DFT results

Calculations on K3NaCl4 (Cmmm) with optB88-vdW yield a min. optical phonon freq. at Γ (imag. as negative) of 62.33 cm^-1.
With HSEsol, we obtain for HfAg5 (No. 123) a computed E_gap of 0.0 eV.
Calculations on ordered Hf1.5Zr0.5TaN3 (No. 5) with PET-OMAD-S (machine-learned potential) yield a V/N of 11 A^3/atom.
Calculations on NaCa2BiO (No. 123) with DFT-PBEsol yield a V/N of 21 A^3/atom.
With DFT (LDA), we obtain for LaCuP2 (No. 119) a density of states within about 0.2 eV of the Fermi energy of 0.216 states/eV per atom and a mean magnitude of the group velocity on the Fermi surface of 5.062 10⁵ m/s.
Calculations on CrB-type VB (Cmcm) (+2.4% biaxial strain in the (100) plane) with r²SCAN+D3(BJ) yield a density of states within about 0.2 eV of the Fermi energy of 0.304 states/eV per atom, a mean magnitude of the group velocity on the Fermi surface of 4.111 10⁵ m/s, a strain energy per atom of 20.78 meV/atom and an average in-plane normal stress (+ tensile, − compressive) of 15.09 GPa.
Calculations on Pt3S (No. 63) with DFT-PBEsol yield a calculated density of 16.14 g/cc, an average nearest-neighbor distance ⟨dNN⟩ of 2.304 angstrom, a cell parameter a of 7.387 angstrom, a lattice constant b of 5.175 angstrom, a unit-cell parameter c of 6.644 angstrom and an average Pt-site bond length (2 nearest neighbors) of 2.341 angstrom.
With DFT-PBEsol, we obtain for Ba2SrAg (P4mm) a calculated density of 4.579 g/cc, an average nearest-neighbor distance ⟨dNN⟩ of 3.543 angstrom, a cell parameter a of 4.027 angstrom, a unit-cell parameter c of 10.51 angstrom and an average Ag-site bond length (8 nearest neighbors) of 3.401 angstrom.
Calculations on NbSi3CGe3 (R3m) with DFT-PBEsol yield a min. optical phonon freq. at Γ (imag. as negative) of 49.57 cm^-1.
With DFT-PBEsol, we obtain for PdP2 (C2/c) (-1.6% uniaxial strain along [001]) a computed direct gap Eg,dir of 0.539 eV.
Calculations on Y3NiAl3Ge2 (No. 189) with PBEsol+DMFT yield a highest long-lived on-site d-electron moment in the paramagnetic (PM) phase of 0.076 μB, a largest instantaneous d-shell magnetic moment of 1.008 μB and a m*/m_band of 1.068.
With PET-OMat-S+D3(BJ) (machine-learned potential), we obtain for Ca2Y2AgAuTe6 (No. 38) (biaxially strained by -1% in the (001) plane) a V/N of 28 A^3/atom.